First-principles data

half-Heusler TiIrAs (F-43m), P substituting for As, 1 in 16 by r²SCAN+D3(BJ)-ATM => calculated widest DOS gap near the Fermi level EF 1.180 eV, calculated energy gap between occupied and unoccupied states 1.180 eV
HfZrS2Te2, neutral Te vacancy (next to 2 Hf and 1 Zr) in a sheet, calculated in a cell of 36 atoms by HSE06 => calculated widest DOS gap near the Fermi level EF 0.837 eV